Computed values

Calculations on TlBa4Mo5O20 (I41/a) with r2SCAN+U yield a V/N of 16 Å3/atom.
Calculations on a (010)-oriented surface of Sc5Ge4 (Pnma) with r²SCAN yield an adsorption energy E_ads of O at the r2SCAN level of -2.68 eV.
With r2SCAN+rVV10, we obtain for a (001)-oriented surface of Ba2Sr2Cu2MgScO5TeSeF (Pmma) an electron affinity (semilocal DFT) of -0.17 eV and a semilocal ionisation potential IP = E_vac − E_V of 1.80 eV.
Calculations on a neutral Zn vacancy in Zn2SiS4 (C2221) with r²SCAN yield a total magnetic moment change ΔM upon vacancy formation of 0.00 μ_B.
With r²SCAN, we obtain for Sc3Al (Pm-3m) (remark: the magnetic order is undecided) a max. atomic moment of 0.43 μ_B, a net magnetization of 0.23 T, a magnitude of the spin polarisation P at the Fermi energy of 56 % and an E(lowest non-FM order) − E(FM) of 1 meV per magnetic atom.
With r2SCAN+U, we obtain for interstitial H in cerium gallate (CeGaO3) (Pnma) a lattice volume expansion due to a single hydrogen interstitial of 2.1 Å^3 and a difference in total cell magnetic moment (with minus without one interstitial H atom) of -4.92 μ_B.
With r²SCAN, we obtain for La3GaHf5Se3S10 (C2/m) an average surface energy of the equilibrium crystal shape of 0.20 J/m2, a fractional area of the dominant set of symmetry-equivalent faces on the Wulff polyhedron of 80 %, a flatness of the Wulff polyhedron of 7.16, an elongation of the crystal's equilibrium form of 1.07, a Wadell sphericity of the Wulff polyhedron of 0.51 and a formation energy of a 5 nm nanoparticle of -1.815 eV per atom.
With G0W0 from r2SCAN, we obtain for Ga6SbIO14F2 (Imm2) a theoretical electronic energy gap E_g in the G0W0 approximation of 2.62 eV.
Calculations on Co2TiSi (P4/mmm) with r²SCAN yield a shear modulus of elasticity of 91 GPa and a Young's modulus (Y) of 236 GPa.
With r2SCAN+U, we obtain for ScTi15O32 (Amm2) (remark: the magnetic order is undecided) a max. atomic moment of 0.06 μ_B, a net magnetization of 0.02 T, a magnitude of the spin polarisation P at the Fermi energy of 66 % and an E(lowest non-FM order) − E(FM) of 0.4 meV per magnetic atom.
Calculations on ordered Ba1.5Sr0.5C3 (P21) with r2SCAN+rVV10 yield a magnetic moment of 0.0 μ_B/atom.
Calculations on a (0001)-oriented surface of WBe3 (P-3m1) with r²SCAN yield an E_vac − E_F of 5.0 eV.
Calculations on Ca7Ga16SiSe16S16 (P2) with r2SCANh yield a theoretical electronic band gap of 2.7 eV.
Calculations on praseodymium titanate (Pr2Ti2O7) (Fd-3m) with HSE (remark: 4f levels left out) yield a theoretical min. direct gap of 4.49 eV.
With r²SCAN, we obtain for Ba3In8Al6Si6O35F2 (C2) a magnetic moment of 0.0 μ_B/atom.
With the study of adsorption in HSE06+D4 (starting from r2SCAN+rVV10's structures), we obtain for a (100)-oriented surface of RhSiTe (P21/c) (slab: large) a CO adsorption energy (HSE06+D4) of -1.57 eV.
With r²SCAN, we obtain for the (111) surface of MgSi2O5 (Cmme) a surface energy γ of 0.8 J/m2.
Calculations on rock-salt vanadium monocarbide (no spin) with r²SCAN yield a density of 5.87 g/cc, a cohesion energy of 6.67 eV per atom and a DOS(E_F) of 0.536 per eV per atom. As measured, VC (NaCl type, Fm-3m) has a density of 5.81 g/cm³ (theoretical (from lattice)) and a cohesive energy of 6.875 eV per atom.
With r²SCAN, we obtain for Sr2ZrTaO6 (P21/c) a formation enthalpy of -3.4 eV per atom.
With r²SCAN, we obtain for Rh2BiTe (P-6m2) a formation enthalpy of -0.3 eV per atom.
With r²SCAN, we obtain for Hf3CrC3 (Cm) a max. atomic moment of 2.09 μ_B, a net magnetization of 0.25 T, a magnitude of the spin polarisation P at the Fermi energy of 75 % and an E(lowest non-FM order) − E(FM) of 39 meV per magnetic atom.
Calculations on InAlO3 (R3c) with r²SCAN yield a density of 6.21 g/cc, an E_compound − E_competing phases of 61 meV per atom and a cohesion energy of 5.41 eV per atom.
With r2SCAN+rVV10, without spin-orbit coupling, averaged at 300 K, over all directions, we obtain for ZnBe3Se4 (Pmn21) an average hole effective mass of 0.77 mₑ.
With r²SCAN, we obtain for monoclinic silver(I,III) oxide a bulk modulus B_0 of 76 GPa.
With a learned potential, on slabs that it relaxed and DFT didn't, we obtain for RbSi5P3 (Pmmn) an average surface energy of the equilibrium crystal shape from slabs relaxed with a machine-learned potential rather than DFT of 0.67 J/m2, a Wulff area fraction of the main facet family from slabs relaxed with a machine-learning potential but not with DFT of 51 %, a flatness of the Wulff construction from slabs optimized with a machine-learned interatomic potential and not with DFT of 2.15, a Wulff shape elongation (MLIP-relaxed slabs, no DFT relaxation) of 1.14 and a sphericity Ψ of the Wulff construction from slabs optimized with a machine-learned interatomic potential and not with DFT of 0.81.
With r²SCAN, we obtain for TaNb29O31 (P4) a density of 7.42 g/cc, an E_compound − E_competing phases of 47 meV per atom, a cohesion energy of 6.84 eV per atom and a DOS(E_F) of 0.36 per eV per atom.
Calculations on a (10-14)-oriented surface of NaCdAs7O18 (R3m) with r2SCAN+rVV10 (remark: may be polar) yield a surface energy γ of 1.0 J/m2.
With HSE06, as a correction to r2SCAN+rVV10, we obtain for the (100) surface of Y4C3 (I-43d) a HSE06 depth of the valence band maximum below the vacuum level of 3.35 eV and an E_vac − E_C (HSE06) of 2.27 eV.
Calculations on BaSrMgWO6 (F-43m) with r2SCAN, harmonic yield a minimum optical phonon frequency at q = 0 (r2SCAN, imaginary given as negative) of 14 cm⁻¹, a r2SCAN frequency of the highest-lying Γ phonon before the LO-TO correction of 839 cm⁻¹, an ω_min at cell-doubling q-points (r2SCAN, negative if imaginary) of 75 cm⁻¹, a phonon ω_min (r2SCAN, negative if imaginary, else 0) of 0 cm⁻¹, a highest r2SCAN phonon frequency of 839 cm⁻¹ and a phonon DOS centroid (r2SCAN) of 325 cm⁻¹.
With r²SCAN, we obtain for ordered Ta0.5Nb0.5O2 (P21) a shear modulus of elasticity of 102 GPa and a Young's modulus (Y) of 267 GPa.
With r²SCAN, we obtain for the (0001) surface of Hf3Zr2Pb2B8 (P-6m2) an E_vac − E_F of 4.6 eV.
With r²SCAN, we obtain for MgCr2Pd5Pt4 (P4/mmm) a density of 13.35 g/cc, an E_compound − E_competing phases of 29 meV per atom, a cohesion energy of 4.67 eV per atom and a DOS(E_F) of 1.09 per eV per atom.